Calculated properties

Crystal	Symmetry	System	Method	Remark	Result
gaseous VCpF	-	name: (cyclopentadienyl)fluorovanadium	binary-encounter-Bethe (BEB) theory on Hartree-Fock orbitals with an ωB97M-V threshold	not checked against measurements	total electron-impact ionization cross section at 50 eV 13.2 Å²; total electron-impact ionization cross section at 70 eV 14.3 Å²; total electron-impact ionization cross section at 100 eV 14.3 Å²; total electron-impact ionization cross section at 200 eV 11.9 Å²; total electron-impact ionization cross section at 500 eV 7.27 Å²; total electron-impact ionization cross section at 1000 eV 4.49 Å²
zinc-blende GaAs	#216	Si at an interstitial site (Si_i), charge state +2	HSE06 (partly with r2SCAN force constants) + T-matrix	not checked against measurements; the defect's scattering is probably a little low; a charged defect's resonance can depend on the cell's size; from a small supercell, whose images affect the defect strongly	lowest resonant phonon-scattering frequency (sharp or broad, from the scattering phase shifts) 3.8 THz
protonolysis reaction Ru(OH)2Cl2(g) + H2O(g) → Ru(OH)3Cl(g) + HCl(g)	-	-	PW6B95-D3(BJ)//ωB97X-D3(BJ)	the same calculation in ωB97M-V missed its lab check on transition metals' reaction enthalpies	reaction enthalpy at 298 K 19.5 kJ/mol
H interstitial near the HfSiO4–Si(001) interface	-	0.6 Å into the Si from interface 1, the upper (001) face of Si against HfSiO4, bonded to 1 O at charge +1, bonded to 2 Hf at charge -1	DFT-HSE06	one site in one model; one charge is only metastable; its depth differs with its charge; this method missed its lab check	transition level above valence band of amorphous HfSiO4 (+1/-1) 3.91 eV; transition level below conduction band of amorphous HfSiO4 (+1/-1) 1.99 eV
bare monoclinic HfO2(-111)	-	F atom (bonded to Hf of the surface) of reacted SF4 (split into F3S (on Hf and O) and F (on Hf)), coverage 0.76 per nm²	HSE06 ΔSCF on r2SCAN+rVV10 geometries	not checked against measurements; other products may be lower	core-level F 1s binding-energy shift (relative to F bonded to S in gaseous SF4, a mean over 4 such atoms) -4.66 eV
a Si vacancy near the interface of nitrided SiO2 on Si(110)	-	8.4 Å into the Si from interface 1, at a site bonded to 4 Si, Fermi level at the VBM of Si, against Si	HISS	one site in one model; not checked against measurements	formation energy (charge +2) 4.24 eV; formation energy (charge +1) 4.31 eV; formation energy (charge 0) 4.71 eV; formation energy (charge -1) 5.66 eV; formation energy (charge -2) 6.84 eV
one S atom on suspended monolayer h-BN containing a six-atom single-ring pore edged by 6 atoms, each terminated with one H	-	-	rev-vdW-DF2 on r2SCAN+rVV10 geometries	r2SCAN+rVV10 missed the one such barrier measured; bonds of the sheet break open; partly strain, at r2SCAN+rVV10's lattice constant	energy relative to the free atom (at the transition state for passing through) 0.59 eV; energy relative to an adatom on the pristine sheet (at the transition state for passing through) 1.57 eV
gallium zinc oxide (amorphous, 5 Ga per 1 Zn)	-	O atom (bonded to 2 Ga; 3.20 Å from the defect) at an O vacancy with one H 2.9 Å away (charge -1; as H on metal; the missing O was bonded to 3 Ga; the metals nearest to the vacant site are Ga at 1.5 Å, Ga at 1.6 Å, Ga at 2.1 Å, Ga at 3.1 Å and Ga at 3.5 Å)	DFT-r2SCAN	such values missed their lab check; a learned potential made the glass; metals trap two of the electrons	quadrupole coupling C_Q of ¹⁷O 5.12 MHz; field-gradient asymmetry η 0.60